DFT results

At the HISS level, the point defect C_i in monoclinic HfO2 in P21/c (net spin 0 μB at charge 0 and 1 μB at charge -1, in a metastable form at charge 0) (remark: one charge is never the lowest (negative U)) shows a configuration coordinate displacement ΔQ for the 0/-1 transition of 3.14 amu^½ Å and a peak atomic displacement for the 0/-1 charge-state pair of 0.37 angstrom.